Relaxed structures from a DFT study of a Si vacancy near the interface of nitrided SiO2 on Si0.75Ge0.25(110) strained to Si

They can include metastable forms and reference structures, such as a clean host or a free molecule. Learned potentials proposed many of the starting structures, and made any amorphous part.

A periodic cell (Ge24H4N8O68Si130, charge -1, net moment 1 μB), relaxed in r2SCAN:
234
Lattice="10.8886 0 0 0 11.5491 0 -0.7137 -0.4219 31.6983" pbc="T T T"
Si 1.352 7.771 0.517
Si 2.527 5.638 0.683
Si 7.764 1.761 0.867
Si 7.976 5.494 0.949
Si 6.705 7.474 0.922
Si 2.825 9.531 0.883
Si 6.552 11.328 0.933
Si 7.971 9.442 1.036
Si 1.257 11.343 0.999
Si 2.367 1.877 1.087
Si 1.084 3.842 1.106
Si 6.519 3.687 1.155
Ge 10.809 7.588 2.63
Si 9.325 1.76 2.723
Si 3.789 5.702 2.752
Si 9.333 5.673 2.849
Ge 5.323 7.511 2.881
Si 3.97 9.475 2.9
Si 9.358 9.492 2.912
Si 5.243 11.403 2.891
Si 10.733 11.397 2.901
Si 3.803 1.721 2.95
Ge 5.114 3.722 3.014
Si 10.612 3.732 2.959
Si 7.968 1.777 4.697
Si 2.515 5.646 4.743
Si 1.15 7.54 4.747
Si 1.161 3.726 4.817
Si 6.641 3.722 4.85
Si 8.006 5.652 4.811
Ge 2.538 9.465 4.818
Si 6.607 11.425 4.808
Ge 2.488 1.753 4.906
Si 6.621 7.522 4.877
Ge 7.993 9.471 4.871
Si 1.11 11.378 4.87
Ge 9.305 1.749 6.709
Si 3.903 5.62 6.69
Si 9.348 5.657 6.745
Si 10.712 7.56 6.729
Si 5.305 3.727 6.779
Ge 10.728 3.72 6.79
Si 5.255 7.544 6.784
Si 3.917 9.47 6.789
Si 9.339 9.454 6.841
Si 5.303 11.369 6.785
Si 10.685 11.357 6.793
Ge 3.932 1.774 6.856
Si 7.965 1.752 8.705
Si 6.624 3.675 8.707
Ge 2.557 5.618 8.688
Ge 7.983 5.632 8.704
Si 1.171 7.562 8.689
Si 6.588 7.565 8.737
Si 2.569 9.444 8.724
Ge 1.174 11.383 8.747
Si 6.637 11.37 8.732
Si 2.557 1.774 8.806
Si 1.189 3.665 8.756
Si 7.99 9.453 8.77
Si 9.326 1.746 10.64
Si 3.883 1.751 10.741
Si -0.167 3.636 10.662
Ge 5.27 3.691 10.665
Si 3.911 5.638 10.661
Ge 9.394 5.621 10.691
Si 5.264 7.541 10.681
Si -0.131 7.578 10.679
Si 3.874 9.423 10.689
Si 9.348 9.446 10.704
Si -0.204 11.376 10.706
Ge 5.28 11.354 10.725
Si 7.972 1.752 12.571
Si 1.163 3.653 12.585
Si 6.62 3.652 12.622
Ge 2.547 5.604 12.62
Si 2.55 9.465 12.639
Si 1.191 11.378 12.608
Si 2.546 1.742 12.675
Ge 7.979 5.619 12.681
Si 6.549 7.524 12.652
Si 1.178 7.554 12.654
Ge 8.037 9.39 12.726
Si 6.667 11.372 12.709
Ge 9.306 1.784 14.545
Si -0.162 3.702 14.515
Si 5.202 3.671 14.471
Si 3.911 1.712 14.62
Si 9.401 5.62 14.616
Si 5.182 7.499 14.568
Si 3.936 9.492 14.559
Ge -0.178 11.348 14.569
Si 5.32 -0.173 14.654
Si 0.015 7.434 14.719
Si 9.454 9.353 14.707
Ge 3.698 5.515 14.791
Si 1.38 3.863 16.246
Si 6.478 3.722 16.396
Si 6.644 7.656 16.409
Si 2.405 1.785 16.46
Ge 7.903 5.645 16.517
Si 2.613 9.557 16.494
Si 1.112 -0.179 16.557
Ge 7.909 1.829 16.555
Si 8.083 9.494 16.625
Si 6.621 -0.19 16.673
Ge 1.681 7.342 16.669
Si 3.542 5.923 17.967
Si -0.006 3.886 18.142
Si 4.932 3.88 18.147
Si 5.156 7.636 18.169
Si 9.488 5.753 18.269
Si 3.69 1.822 18.4
Si 9.448 1.988 18.362
Si 0.054 7.562 18.356
Si -0.256 -0.028 18.51
Si 5.107 -0.013 18.548
Si 3.824 9.502 18.492
Si 9.486 9.42 18.566
O 5.987 4.222 19.413
O 0.992 4.07 19.466
H 8.671 2.144 19.631
O 3.207 5.968 19.603
O 5.881 7.404 19.63
O 2.753 9.014 19.684
O 0.681 0.24 19.843
O 9.09 5.955 19.887
O 8.629 9.056 19.942
N 0.644 7.174 20.002
O 5.649 0.511 20.074
N 3.126 1.423 20.075
Si 1.836 8.168 20.748
Si 1.627 1.094 20.825
Si 10.278 6.401 20.936
Si 4.58 1.344 21.015
Si 5.871 4.117 21.034
Si 1.041 3.984 21.082
Si 3.407 5.782 21.201
Si 5.879 7.173 21.22
O 4.871 2.902 21.328
O 0.872 2.412 21.432
Si 8.516 8.496 21.461
O 2.493 4.507 21.614
N 5.13 5.618 21.565
O 1.082 9.324 21.613
O 7.265 3.599 21.734
O 7.395 7.352 21.675
N -0.222 4.943 21.787
N 2.798 7.249 21.902
O 9.801 7.613 21.919
O 5.139 8.368 22.045
O 1.953 0.211 22.133
O 8.193 0.959 22.444
O 8.245 9.802 22.357
O 4.627 0.685 22.49
Si 1.714 10.298 22.728
Si 7.743 2.492 22.858
Si 3.809 8.206 22.954
O 3.109 9.637 23.224
Si 9.983 4.547 23.321
Si 8.025 11.094 23.277
O 9.105 3.167 23.451
O 6.435 2.184 23.836
O 8.976 5.708 23.833
Si 5.488 0.819 23.851
O 6.533 11.123 23.923
O 0.713 10.435 23.955
O 0.422 4.467 24.269
O 4.228 7.645 24.426
O 9.071 10.948 24.497
O 6.727 6.867 24.7
O 4.418 0.724 25.082
Si 8.129 6.169 25.135
Si -0.358 10.651 25.106
Si 5.307 7.021 25.46
Si 0.884 5.199 25.627
O 0.74 6.835 25.586
O 4.771 5.569 25.875
O 8.998 7.287 25.915
O 0.038 0.418 25.97
O 2.357 4.66 26.044
H 7.836 5.019 26
O -0.293 9.323 26.045
Si -0.412 7.736 26.352
Si 4.147 -0.034 26.489
O 4.986 10.155 26.494
O -0.259 4.772 26.698
Si 3.803 4.719 26.814
O 5.535 7.765 26.897
O 2.623 11.089 26.911
O 4.634 3.335 27.037
Si -0.436 0.809 27.461
O 8.965 0.171 27.61
Si 5.622 9.203 27.622
O 4.731 0.854 27.698
O -0.445 2.39 27.711
O -0.274 7.478 27.946
O 7.152 9.679 27.852
Si -0.184 3.939 28.062
Si 4.846 2.333 28.299
O 3.567 5.351 28.293
Si 1.91 10.75 28.345
O 0.621 0.153 28.509
O 1.503 9.202 28.592
Si 8.2 10.669 28.571
O 1.276 4.166 28.693
O 9.623 4.541 29.102
O 4.811 9.24 29.056
O 6.204 2.313 29.183
Si 0.701 7.896 29.161
O 9.345 9.749 29.241
O 3.64 2.722 29.286
Si 2.321 5.226 29.334
O 1.758 6.723 29.453
O 2.973 11.065 29.544
O 7.415 -0.002 29.677
O 8.605 2.381 29.984
Si 7.251 1.533 30.183
Si 4.007 10.015 30.254
Si 9.151 3.82 30.469
H 2.715 0.983 30.729
N -0.092 8.042 30.699
Si 3.438 3.109 30.843
Si 9.685 9.355 30.768
N 2.653 4.656 30.92
O 8.107 4.782 31.239
O 3.128 9.065 31.241
O 4.984 10.882 31.2
N 2.632 1.737 31.405
O -0.486 3.466 31.401
H 5.093 7.089 31.429
O 4.886 3.353 31.5
O 8.298 8.939 31.459
O -0.554 10.671 31.47

A periodic cell (Ge24H4N8O68Si130, charge -2), relaxed in r2SCAN:
234
Lattice="10.8886 0 0 0 11.5491 0 -0.7137 -0.4219 31.6983" pbc="T T T"
Si 1.33 7.77 0.521
Si 2.507 5.637 0.682
Si 7.741 1.767 0.872
Si 7.946 5.507 0.925
Si 6.672 7.488 0.915
Si 2.796 9.539 0.886
Si 6.525 11.335 0.927
Si 7.948 9.451 1.024
Si 1.22 11.346 1.005
Si 2.322 1.882 1.094
Si 6.492 3.694 1.148
Si 1.048 3.854 1.104
Ge 10.771 7.607 2.623
Si 9.287 1.782 2.734
Si 3.756 5.724 2.746
Si 9.286 5.697 2.838
Ge 5.288 7.536 2.878
Si 3.933 9.499 2.902
Si 9.318 9.512 2.908
Si 5.204 11.429 2.879
Si 10.692 11.417 2.904
Si 3.763 1.748 2.951
Ge 5.084 3.746 3.009
Si 10.571 3.759 2.954
Si 7.92 1.813 4.704
Si 2.477 5.678 4.733
Si 1.107 7.57 4.737
Si 1.115 3.763 4.814
Si 7.955 5.687 4.806
Ge 2.492 9.499 4.818
Si 6.556 11.463 4.803
Ge 2.443 1.791 4.907
Si 6.59 3.758 4.862
Si 6.569 7.558 4.885
Ge 7.941 9.507 4.863
Si 1.064 11.415 4.875
Ge 9.251 1.8 6.719
Si 3.843 5.668 6.689
Si 9.293 5.703 6.739
Si 10.655 7.607 6.71
Si 5.248 3.777 6.794
Ge 10.676 3.768 6.786
Si 5.2 7.588 6.796
Si 3.859 9.517 6.795
Si 9.283 9.501 6.834
Si 5.245 11.418 6.779
Si 10.63 11.405 6.795
Ge 3.874 1.822 6.866
Si 7.902 1.816 8.714
Si 6.558 3.739 8.735
Ge 2.501 5.679 8.689
Ge 7.93 5.685 8.705
Si 1.103 7.615 8.667
Si 2.499 9.502 8.726
Si 6.581 11.431 8.721
Ge 1.097 -0.102 8.764
Si 2.485 1.838 8.81
Si 1.123 3.733 8.757
Si 6.529 7.614 8.756
Si 7.926 9.509 8.76
Ge 5.206 -0.116 10.701
Si 10.594 -0.095 10.729
Si 3.824 1.829 10.734
Si 9.232 1.847 10.671
Si -0.219 3.705 10.678
Ge 5.182 3.787 10.691
Si 3.789 5.714 10.7
Ge 9.326 5.684 10.703
Si -0.196 7.648 10.653
Si 5.195 7.579 10.701
Si 3.832 9.48 10.672
Si 9.27 9.507 10.7
Si 1.179 -0.112 12.578
Si 7.846 1.894 12.608
Si 1.179 3.772 12.555
Si 1.164 7.58 12.569
Si 2.518 9.508 12.616
Si 6.592 -0.07 12.677
Si 2.508 1.818 12.679
Si 6.416 3.803 12.735
Ge 7.879 5.692 12.687
Si 6.413 7.573 12.726
Ge 7.897 9.476 12.688
Ge 2.63 5.681 12.8
Ge -0.182 -0.13 14.525
Ge 9.31 1.85 14.49
Si -0.172 3.769 14.462
Si -0.158 7.594 14.523
Si 3.947 9.561 14.521
Si 5.308 -0.103 14.648
Si 3.887 1.777 14.635
Si 9.372 5.68 14.563
Si 9.351 9.488 14.61
Si 4.966 3.855 14.665
Si 5.053 7.497 14.689
Ge 3.234 5.59 15.769
Si 1.377 3.871 16.203
Ge 1.515 7.493 16.26
Si 6.552 3.713 16.368
Si 6.693 7.719 16.385
Si 2.581 9.613 16.409
Si 1.114 -0.122 16.531
Si 2.425 1.817 16.491
Ge 7.971 1.825 16.511
Ge 7.926 5.681 16.483
Si 8.138 9.535 16.617
Si 6.649 -0.171 16.658
Si 0.038 3.854 18.124
Si 4.099 5.673 18.074
Si 9.532 5.719 18.223
Si 0.161 7.473 18.248
Si 5.304 7.635 18.205
Si 9.491 1.96 18.339
Si 5.308 3.724 18.298
Si 3.787 1.812 18.409
Si 3.831 9.423 18.387
Si 5.125 -0.077 18.52
Si -0.198 -0.047 18.506
Si 9.607 9.376 18.515
O 6.442 3.941 19.523
O 1.031 4 19.456
O 3.25 5.864 19.509
H 8.732 2.157 19.611
O 2.793 8.98 19.623
O 5.977 7.626 19.714
O 0.771 0.237 19.818
O 9.165 5.92 19.854
N 0.732 7.113 19.924
O 8.769 8.972 19.898
O 5.683 0.423 20.062
N 3.214 1.434 20.096
Si 1.915 8.11 20.685
Si 1.719 1.061 20.821
Si 10.371 6.346 20.883
Si 4.67 1.306 21.018
Si 1.121 3.931 21.068
Si 6.061 4.045 21.091
Si 3.51 5.715 21.105
Si 5.989 7.164 21.247
O 5.018 2.853 21.354
N 5.25 5.57 21.447
Si 8.636 8.439 21.422
O 0.964 2.367 21.461
O 2.584 4.463 21.572
O 1.16 9.245 21.587
O 7.515 7.301 21.691
N -0.149 4.891 21.766
N 2.916 7.194 21.815
O 7.383 3.605 21.945
O 9.92 7.556 21.885
O 2.042 0.134 22.104
O 5.261 8.281 22.182
O 8.353 9.763 22.3
O 4.715 0.657 22.501
O 8.285 0.913 22.489
Si 1.776 10.227 22.701
Si 7.863 2.431 22.977
Si 3.861 8.115 22.962
O 3.15 9.543 23.231
Si 10.063 4.509 23.312
Si 8.092 11.016 23.26
O 9.25 3.092 23.537
O 9.02 5.65 23.812
Si 5.569 0.746 23.867
O 6.548 2.087 23.937
O 0.759 10.399 23.921
O 6.592 11.027 23.893
O 0.511 4.489 24.251
O 4.216 7.533 24.451
O 9.111 10.845 24.499
O 6.756 6.817 24.699
O 4.479 0.658 25.082
Si 8.18 6.142 25.107
Si -0.3 10.612 25.084
Si 5.339 6.961 25.473
Si 0.935 5.189 25.63
O 0.803 6.824 25.613
O 9.052 7.289 25.846
O 0.053 0.399 25.938
O 4.842 5.505 25.923
H 7.909 5.012 26.005
O 2.4 4.642 26.057
O -0.21 9.306 26.051
Si -0.371 7.721 26.344
Si 4.163 -0.081 26.487
O 4.979 10.096 26.5
O -0.232 4.748 26.672
Si 3.834 4.68 26.841
O 5.569 7.723 26.904
O 2.627 11.06 26.891
O 4.633 3.279 27.055
Si -0.434 0.788 27.428
O 8.968 0.145 27.582
Si 5.626 9.161 27.635
O 4.736 0.802 27.706
O -0.451 2.369 27.685
O -0.293 7.459 27.942
O 7.147 9.664 27.864
Si -0.185 3.918 28.041
Si 4.833 2.28 28.317
O 3.58 5.314 28.316
Si 1.907 10.724 28.324
O 0.622 0.134 28.478
O 1.496 9.179 28.58
Si 8.205 10.658 28.563
O 1.272 4.142 28.68
O 9.614 4.528 29.07
O 4.804 9.204 29.063
O 6.187 2.279 29.201
Si 0.686 7.878 29.156
O 9.351 9.737 29.228
O 3.617 2.672 29.29
Si 2.311 5.204 29.333
O 1.744 6.701 29.431
O 2.967 11.043 29.522
O 7.438 -0.008 29.675
O 8.591 2.386 29.976
Si 7.252 1.52 30.196
Si 3.995 10 30.249
Si 9.132 3.831 30.45
H 2.668 0.965 30.736
N -0.105 8.033 30.692
Si 3.407 3.085 30.843
Si 9.671 9.346 30.762
N 2.627 4.636 30.917
O 8.082 4.796 31.211
O 3.105 9.069 31.244
O 4.974 10.882 31.18
N 2.59 1.722 31.408
O -0.505 3.491 31.386
H 5.062 7.111 31.421
O 8.275 8.939 31.443
O 4.855 3.332 31.492
O -0.577 10.666 31.463

A periodic cell (Ge24H4N8O68Si130, charge -4), relaxed in r2SCAN:
234
Lattice="10.8886 0 0 0 11.5491 0 -0.7137 -0.4219 31.6983" pbc="T T T"
Si 1.338 7.78 0.531
Si 2.523 5.653 0.683
Si 7.766 1.777 0.856
Si 7.995 5.511 0.938
Si 6.722 7.489 0.912
Si 2.82 9.539 0.886
Si 6.556 11.341 0.935
Si 7.981 9.462 1.024
Si 1.262 11.36 1.001
Si 2.375 1.891 1.1
Si 6.531 3.712 1.139
Si 1.084 3.853 1.107
Ge 10.812 7.605 2.635
Si 9.316 1.787 2.728
Si 3.788 5.724 2.733
Si 9.329 5.696 2.844
Ge 5.323 7.537 2.866
Si 3.969 9.5 2.893
Si 9.362 9.516 2.897
Si 5.243 11.428 2.888
Si 10.729 11.425 2.893
Si 3.811 1.747 2.953
Ge 5.124 3.752 2.997
Si 10.609 3.758 2.953
Si 7.961 1.807 4.706
Si 2.523 5.678 4.729
Si 1.157 3.766 4.812
Si 6.637 3.758 4.849
Si 8.005 5.686 4.806
Si 1.151 7.569 4.76
Ge 2.534 9.5 4.818
Si 6.603 11.457 4.808
Ge 2.487 1.793 4.905
Si 6.613 7.553 4.873
Ge 7.988 9.499 4.857
Si 1.106 11.418 4.865
Ge 9.295 1.792 6.718
Si 3.89 5.663 6.682
Si 9.336 5.702 6.746
Si 10.705 7.603 6.732
Si 5.3 3.773 6.782
Ge 10.721 3.765 6.793
Si 5.252 7.579 6.783
Si 3.91 9.506 6.791
Si 9.33 9.496 6.829
Si 5.296 11.408 6.786
Si 10.677 11.397 6.786
Ge 3.926 1.818 6.861
Ge 1.161 -0.115 8.74
Si 7.958 1.808 8.716
Si 6.609 3.726 8.725
Ge 2.558 5.671 8.686
Ge 7.979 5.679 8.716
Si 1.151 7.602 8.692
Si 6.578 7.612 8.744
Si 2.548 9.487 8.718
Si 6.631 11.423 8.732
Si 2.533 1.834 8.802
Si 1.171 3.731 8.768
Si 7.985 9.5 8.757
Si -0.221 -0.112 10.701
Ge 5.234 -0.124 10.703
Si 3.854 1.826 10.735
Si 9.317 1.821 10.661
Si -0.158 3.703 10.704
Ge 5.237 3.77 10.675
Si 3.843 5.7 10.694
Ge 9.373 5.673 10.72
Si -0.123 7.617 10.702
Si 5.241 7.575 10.683
Si 3.862 9.467 10.678
Si 9.352 9.497 10.691
Si 1.196 -0.127 12.588
Si 7.91 1.852 12.564
Si 1.236 3.779 12.595
Si 1.239 7.535 12.628
Si 2.539 9.498 12.628
Si 6.611 -0.082 12.682
Si 2.522 1.801 12.681
Si 6.495 3.73 12.702
Ge 7.89 5.677 12.671
Si 6.48 7.609 12.691
Ge 7.954 9.485 12.655
Ge 2.811 5.635 12.87
Ge -0.184 -0.139 14.541
Ge 9.299 1.841 14.499
Si -0.187 3.762 14.467
Si 4.919 3.994 14.466
Si 5.048 7.412 14.548
Si -0.166 7.584 14.535
Si 3.977 9.515 14.518
Si 5.268 -0.093 14.638
Si 3.919 1.854 14.61
Si 9.354 5.674 14.569
Si 9.344 9.479 14.619
Ge 2.877 5.552 15.958
Si 1.212 3.816 16.32
Si 6.424 3.755 16.27
Si 6.607 7.698 16.316
Ge 1.401 7.525 16.357
Si 2.584 9.585 16.411
Si 1.131 -0.129 16.536
Si 2.417 1.831 16.464
Ge 7.88 1.866 16.488
Ge 7.864 5.674 16.472
Si 6.608 -0.169 16.638
Si 8.069 9.512 16.611
Si 3.89 5.662 18.103
Si -0.123 3.806 18.211
Si 5.209 3.765 18.249
Si 5.225 7.561 18.158
Si 9.433 5.714 18.255
Si 0.033 7.496 18.284
Si 3.756 1.811 18.387
Si 9.355 1.912 18.373
Si 3.813 9.391 18.402
Si -0.245 -0.051 18.479
Si 5.083 -0.089 18.509
Si 9.512 9.389 18.534
O 0.952 3.991 19.489
O 6.348 3.993 19.487
H 8.549 1.962 19.633
O 3.19 5.891 19.613
O 5.96 7.504 19.655
O 2.772 8.946 19.651
O 0.698 0.256 19.819
O 9.074 5.939 19.897
N 0.659 7.112 19.946
O 8.671 9.049 19.947
O 5.632 0.413 20.066
N 3.16 1.446 20.087
Si 1.864 8.086 20.692
Si 1.663 1.071 20.807
Si 10.3 6.357 20.9
Si 4.617 1.308 20.999
Si 1.065 3.929 21.094
Si 6.004 4.054 21.062
Si 3.452 5.705 21.187
Si 5.93 7.154 21.212
O 4.981 2.85 21.346
Si 8.568 8.462 21.446
O 0.911 2.364 21.49
N 5.199 5.565 21.499
O 2.524 4.445 21.635
O 1.113 9.24 21.582
O 7.434 7.338 21.716
N -0.203 4.902 21.788
O 7.345 3.604 21.898
N 2.829 7.18 21.883
O 9.847 7.567 21.905
O 1.997 0.138 22.088
O 5.167 8.304 22.091
O 8.319 9.76 22.378
O 4.664 0.666 22.495
O 8.246 0.924 22.497
Si 1.726 10.234 22.68
Si 3.81 8.139 22.947
Si 7.812 2.45 22.952
O 3.099 9.565 23.235
Si 10.02 4.516 23.324
Si 8.055 11.04 23.29
O 9.187 3.111 23.544
O 8.992 5.663 23.839
Si 5.522 0.771 23.851
O 6.495 2.117 23.914
O 0.694 10.411 23.892
O 6.55 11.059 23.911
O 0.468 4.478 24.268
O 4.222 7.591 24.439
O 9.07 10.904 24.542
O 6.747 6.856 24.702
O 4.441 0.686 25.078
Si 8.158 6.169 25.126
Si -0.328 10.636 25.081
Si 5.326 7.001 25.461
Si 0.915 5.203 25.626
O 0.78 6.839 25.597
O 0.071 0.411 25.936
O 4.822 5.542 25.897
O 9.034 7.312 25.863
O 2.39 4.666 26.041
H 7.873 5.051 26.035
O -0.228 9.325 26.043
Si -0.383 7.742 26.343
Si 4.161 -0.058 26.485
O 5.012 10.14 26.5
O -0.233 4.776 26.691
Si 3.828 4.708 26.822
O 5.556 7.752 26.898
O 2.637 11.055 26.893
O 4.634 3.311 27.035
Si -0.416 0.8 27.426
O 8.986 0.158 27.575
Si 5.643 9.187 27.631
O 4.722 0.838 27.697
O -0.431 2.383 27.672
O -0.291 7.482 27.937
O 7.174 9.664 27.853
Si -0.164 3.928 28.048
Si 4.844 2.316 28.304
O 3.587 5.342 28.297
Si 1.921 10.731 28.331
O 0.641 0.151 28.476
O 1.505 9.188 28.57
Si 8.222 10.671 28.558
O 1.304 4.139 28.663
O 9.65 4.531 29.088
O 4.823 9.226 29.056
O 6.209 2.305 29.166
Si 0.691 7.891 29.156
O 9.376 9.765 29.224
O 3.641 2.713 29.285
Si 2.326 5.215 29.327
O 1.743 6.705 29.404
O 2.984 11.05 29.523
O 7.429 0.008 29.644
O 8.603 2.39 29.949
Si 7.256 1.536 30.185
Si 4.012 10.006 30.257
Si 9.164 3.816 30.462
H 2.728 0.99 30.741
N -0.089 8.049 30.686
Si 3.444 3.118 30.846
Si 9.698 9.372 30.762
N 2.648 4.659 30.907
O 8.125 4.792 31.215
O 3.115 9.061 31.225
O 4.991 10.878 31.188
N 2.642 1.747 31.41
O -0.471 3.442 31.38
H 5.124 7.108 31.407
O 8.29 8.981 31.42
O -0.53 10.689 31.445
O 4.898 3.381 31.474

A periodic cell (Ge24H4N8O68Si130, charge +2), relaxed in r2SCAN:
234
Lattice="10.8886 0 0 0 11.5491 0 -0.7137 -0.4219 31.6983" pbc="T T T"
Si 1.359 7.785 0.528
Si 2.536 5.654 0.683
Si 7.769 1.782 0.872
Si 7.977 5.52 0.934
Si 6.703 7.499 0.91
Si 2.825 9.55 0.893
Si 6.555 11.353 0.931
Si 7.969 9.464 1.031
Si 1.257 11.362 0.993
Si 2.364 1.895 1.075
Si 1.088 3.864 1.096
Si 6.527 3.71 1.152
Ge 10.811 7.616 2.626
Si 9.329 1.792 2.721
Si 3.797 5.732 2.754
Si 9.339 5.706 2.835
Si 3.805 1.757 2.94
Ge 5.327 7.542 2.871
Si 3.978 9.509 2.905
Si 9.362 9.524 2.905
Si 5.245 11.438 2.89
Si 10.734 11.428 2.894
Ge 5.119 3.752 3.01
Si 10.616 3.762 2.951
Si 7.973 1.817 4.692
Si 2.52 5.684 4.743
Si 1.155 7.58 4.735
Si 1.165 3.768 4.805
Si 6.646 3.765 4.841
Si 8.011 5.69 4.792
Ge 2.541 9.504 4.812
Si 6.612 11.468 4.8
Ge 2.49 1.793 4.894
Si 6.627 7.563 4.861
Ge 7.996 9.51 4.856
Si 1.114 11.42 4.859
Ge 9.31 1.801 6.699
Si 3.91 5.669 6.693
Si 9.355 5.708 6.724
Si 10.717 7.607 6.713
Ge 3.94 1.825 6.838
Si 5.31 3.775 6.769
Ge 10.73 3.768 6.774
Si 5.26 7.591 6.764
Si 3.925 9.521 6.777
Si 9.345 9.502 6.822
Si 5.309 11.419 6.773
Si 10.685 11.405 6.777
Ge 1.186 -0.106 8.718
Si 7.976 1.812 8.7
Si 1.196 3.724 8.735
Si 6.627 3.732 8.698
Ge 2.56 5.674 8.694
Ge 7.985 5.684 8.679
Si 1.18 7.619 8.668
Si 6.593 7.62 8.71
Si 2.574 9.502 8.705
Si 7.996 9.507 8.747
Si 6.649 11.429 8.717
Si 2.561 1.832 8.781
Si 9.35 1.81 10.628
Si -0.149 3.706 10.645
Si -0.123 7.638 10.649
Si 5.26 7.607 10.647
Si -0.182 -0.106 10.673
Ge 5.274 -0.127 10.695
Si 3.881 1.812 10.718
Ge 5.259 3.751 10.651
Si 3.911 5.703 10.682
Ge 9.405 5.683 10.656
Si 3.875 9.489 10.673
Si 9.375 9.52 10.662
Si 7.964 1.814 12.537
Si 1.194 -0.112 12.584
Si 1.189 3.704 12.572
Si 6.63 3.716 12.591
Ge 7.975 5.686 12.632
Si 1.163 7.634 12.632
Si 6.606 7.629 12.563
Si 2.554 9.527 12.625
Si 6.649 -0.105 12.686
Si 2.556 1.791 12.659
Ge 2.532 5.688 12.662
Ge 8.052 9.5 12.657
Si -0.242 3.766 14.411
Ge -0.175 -0.142 14.535
Ge 9.258 1.795 14.548
Si 5.284 3.687 14.496
Si 5.326 7.682 14.507
Si 3.918 1.777 14.599
Ge 4.006 5.679 14.648
Si 9.342 5.692 14.593
Si -0.083 7.533 14.635
Si 3.919 9.572 14.556
Si 5.322 -0.115 14.655
Si 9.406 9.443 14.655
Si 0.982 3.489 16.305
Si 6.685 7.717 16.428
Si 1.065 -0.122 16.545
Si 2.483 1.769 16.489
Si 6.478 3.732 16.469
Ge 7.881 5.666 16.515
Ge 1.478 7.484 16.544
Si 2.579 9.628 16.495
Ge 7.888 1.829 16.578
Si 8.116 9.54 16.623
Si 6.603 -0.19 16.689
Si 3.486 6.113 16.962
O 3.693 4.83 18.021
Si 5.019 7.621 18.023
Si 4.937 3.743 18.248
Si -0.192 3.793 18.243
Si 9.449 5.75 18.268
Si 0.05 7.525 18.388
Si -0.26 -0.039 18.53
Si 3.693 1.73 18.474
Si 9.306 1.891 18.471
Si 3.778 9.487 18.507
Si 5.115 -0.073 18.587
Si 9.51 9.414 18.558
O 0.924 4.029 19.45
O 5.957 4.164 19.493
O 5.455 7.088 19.532
H 8.482 1.992 19.711
O 2.789 8.886 19.726
O 0.689 0.21 19.85
O 9.079 5.92 19.887
O 8.601 9.098 19.901
N 0.687 7.081 20.022
O 5.646 0.467 20.109
N 3.122 1.352 20.136
Si 1.826 8.11 20.787
Si 1.611 1.048 20.865
Si 10.25 6.361 20.949
Si 4.574 1.263 21.083
Si 0.961 3.939 21.058
Si 5.876 4.001 21.104
Si 5.78 7.12 21.102
O 0.859 2.384 21.442
O 4.837 2.834 21.412
O 7.322 7.314 21.39
Si 8.447 8.481 21.394
O 2.487 4.469 21.462
N 5.115 5.535 21.647
Si 3.443 5.681 21.717
O 1.097 9.26 21.655
O 7.271 3.518 21.777
N -0.237 4.913 21.799
O 9.726 7.595 21.868
O 5.117 8.345 21.939
N 2.81 7.199 21.989
O 1.887 0.18 22.182
O 8.118 9.724 22.341
O 4.635 0.599 22.54
O 8.199 0.886 22.48
Si 1.704 10.261 22.778
Si 7.764 2.413 22.917
Si 3.884 8.254 22.983
O 3.151 9.655 23.192
Si 8.008 11.011 23.304
Si 9.986 4.506 23.364
O 9.13 3.111 23.47
O 8.968 5.666 23.834
Si 5.491 0.761 23.916
O 6.442 2.126 23.869
O 0.751 10.328 24.029
O 6.533 11.065 23.98
O 0.46 4.471 24.25
O 4.316 7.667 24.409
O 9.099 10.82 24.461
O 6.756 6.837 24.708
O 4.403 0.696 25.113
Si 8.149 6.129 25.167
Si -0.353 10.592 25.154
Si 5.354 7.013 25.497
Si 0.902 5.179 25.644
O 0.763 6.816 25.6
O 4.751 5.575 25.849
O 9.025 7.241 25.927
O 0.01 0.393 25.964
O 2.377 4.63 26.026
H 7.843 4.971 26.013
O -0.296 9.287 26.11
Si -0.394 7.696 26.396
Si 4.132 -0.051 26.534
O 4.966 10.135 26.521
O -0.264 4.739 26.672
Si 3.814 4.711 26.823
O 5.566 7.758 26.918
O 2.604 11.081 26.927
O 4.665 3.341 27.039
Si -0.445 0.803 27.467
O 8.953 0.171 27.608
O 4.726 0.854 27.718
O -0.435 2.385 27.703
Si 5.627 9.201 27.655
O 7.152 9.686 27.862
O -0.257 7.419 27.979
Si -0.185 3.934 28.061
Si 4.86 2.338 28.31
O 3.565 5.364 28.283
Si 1.894 10.742 28.365
O 0.608 0.148 28.514
O 1.486 9.196 28.6
Si 8.204 10.67 28.585
O 1.276 4.194 28.678
O 9.615 4.544 29.084
O 4.814 9.233 29.08
O 6.217 2.313 29.189
Si 0.708 7.887 29.189
O 9.354 9.743 29.238
O 3.649 2.745 29.281
Si 2.328 5.236 29.34
O 1.786 6.737 29.488
O 2.966 11.059 29.553
O 7.43 -0.001 29.698
O 8.62 2.386 29.995
Si 7.266 1.539 30.19
Si 4.007 10.022 30.269
Si 9.149 3.838 30.462
H 2.72 0.988 30.726
N -0.091 8.046 30.718
Si 3.444 3.117 30.842
Si 9.688 9.362 30.77
N 2.657 4.66 30.923
O 8.102 4.802 31.226
O 4.983 10.903 31.205
O 3.134 9.074 31.263
N 2.637 1.744 31.4
O -0.481 3.511 31.395
H 5.087 7.114 31.422
O 4.891 3.359 31.501
O 8.298 8.957 31.461
O -0.55 10.682 31.467
